Simulation summary

orthorhombic Ga4LuNi (Cmcm) was studied in r²SCAN, where its interband ε2 (0.5 eV) equals 69, its interband ε2 (0.75 eV) equals 55, its interband ε2 (1 eV) equals 38, its interband ε2 (1.25 eV) equals 33, its interband ε2 (1.5 eV) equals 35 and its interband ε2 (2 eV) equals 29. tetragonal Au2MgSnSr (I-4m2) was studied in r²SCAN, where its interband ε2 (0.5 eV) equals 50, its interband ε2 (0.75 eV) equals 32, its interband ε2 (1 eV) equals 21, its interband ε2 (1.25 eV) equals 19, its interband ε2 (1.5 eV) equals 20 and its interband ε2 (2 eV) equals 19. monoclinic CuPd4Sb (C2/m) was studied in r²SCAN, where its interband ε2 (3 eV) equals 9.6 and its interband ε2 (5 eV) equals 5.8. Within r²SCAN, orthorhombic CuIrZr4 (Cmmm) is found to have an interband ε2 (0.5 eV) of 68, an interband ε2 (0.75 eV) of 62, an interband ε2 (1 eV) of 55, an interband ε2 (1.25 eV) of 45, an interband ε2 (1.5 eV) of 32 and an interband ε2 (2 eV) of 27. monoclinic Ba4I4Te (C2/m) was studied in r2SCAN+rVV10, where its interband ε2 (0.5 eV) equals 8.1, its interband ε2 (0.75 eV) equals 8.5, its interband ε2 (1 eV) equals 7.5, its interband ε2 (1.25 eV) equals 2.3, its interband ε2 (1.5 eV) equals 1.2 and its interband ε2 (2 eV) equals 0.55. monoclinic IrTe4Ti (P2/m) was studied in r2SCAN+rVV10, where its interband ε2 (3 eV) equals 12 and its interband ε2 (5 eV) equals 7.0. orthorhombic GaSn2V2 (Cmce) was studied in r²SCAN, where its interband ε2 (0.5 eV) equals 51, its interband ε2 (0.75 eV) equals 39, its interband ε2 (1 eV) equals 34, its interband ε2 (1.25 eV) equals 28, its interband ε2 (1.5 eV) equals 27 and its interband ε2 (2 eV) equals 26. tetragonal PoSnZr (P4/nmm) was studied in r2SCAN+rVV10, where its interband ε2 (0.5 eV) equals 8.4, its interband ε2 (0.75 eV) equals 8.6, its interband ε2 (1 eV) equals 14, its interband ε2 (1.25 eV) equals 16, its interband ε2 (1.5 eV) equals 17 and its interband ε2 (2 eV) equals 23. Within r²SCAN, HfTiP2 (P-6m2) is found to have an interband ε2 (3 eV) of 11 and an interband ε2 (5 eV) of 9.4. cubic Co4InY (F-43m) was studied in r²SCAN, where its interband ε2 (3 eV) equals 12 and its interband ε2 (5 eV) equals 8.9. tetragonal Cu4KSe3 (P4/mmm) was studied in r²SCAN, where its interband ε2 (3 eV) equals 3.5 and its interband ε2 (5 eV) equals 8.2. Within r2SCAN+rVV10, 1T-ZrTe2 (P-3m1) is found to have an interband ε2 (0.5 eV) of 0.11, an interband ε2 (0.75 eV) of 5.3, an interband ε2 (1 eV) of 16, an interband ε2 (1.25 eV) of 25, an interband ε2 (1.5 eV) of 24 and an interband ε2 (2 eV) of 7.9. monoclinic AlCa2Si (P2_1/m) was studied in r²SCAN, where its interband ε2 (3 eV) equals 11 and its interband ε2 (5 eV) equals 6.0. orthorhombic B3V2 (Cmcm) was studied in r²SCAN, where its interband ε2 (3 eV) equals 16 and its interband ε2 (5 eV) equals 9.8. Within r²SCAN, orthorhombic CaGaIrZn (Cmc2_1) is found to have an interband ε2 (3 eV) of 9.6 and an interband ε2 (5 eV) of 4.0. orthorhombic AuBaGa2Mg (Imm2) was studied in r²SCAN, where its interband ε2 (3 eV) equals 11 and its interband ε2 (5 eV) equals 5.7. R-phase NiTi (P-3) was studied in r²SCAN, where its interband ε2 (3 eV) equals 22 and its interband ε2 (5 eV) equals 12. Within r²SCAN, monoclinic NW (Cm) is found to have an interband ε2 (3 eV) of 15 and an interband ε2 (5 eV) of 14. monoclinic PS5Sc5 (C2/m) was studied in r²SCAN, where its interband ε2 (0.5 eV) equals 4.0, its interband ε2 (0.75 eV) equals 7.9, its interband ε2 (1 eV) equals 8.3, its interband ε2 (1.25 eV) equals 4.0, its interband ε2 (1.5 eV) equals 2.1 and its interband ε2 (2 eV) equals 1.3. Within r²SCAN, orthorhombic Ni3YZn2 (Cmmm) is found to have an interband ε2 (3 eV) of 9.4 and an interband ε2 (5 eV) of 5.2. Within r²SCAN, orthorhombic Au9Mg3Y2 (C222) is found to have an interband ε2 (0.5 eV) of 77, an interband ε2 (0.75 eV) of 48, an interband ε2 (1 eV) of 30, an interband ε2 (1.25 eV) of 32, an interband ε2 (1.5 eV) of 22 and an interband ε2 (2 eV) of 18. Within r2SCAN+U, Cr2ZrSbO8 (Cmmm) is found to have an interband ε2 (3 eV) of 0.40 and an interband ε2 (5 eV) of 4.4. Within r²SCAN, orthorhombic Ag2LaZn (Cmcm) is found to have an interband ε2 (0.5 eV) of 81, an interband ε2 (0.75 eV) of 53, an interband ε2 (1 eV) of 39, an interband ε2 (1.25 eV) of 27, an interband ε2 (1.5 eV) of 19 and an interband ε2 (2 eV) of 11. Within r²SCAN, orthorhombic AlPt2Zr (Pnma) is found to have an interband ε2 (0.5 eV) of 64, an interband ε2 (0.75 eV) of 30, an interband ε2 (1 eV) of 23, an interband ε2 (1.25 eV) of 23, an interband ε2 (1.5 eV) of 26 and an interband ε2 (2 eV) of 23.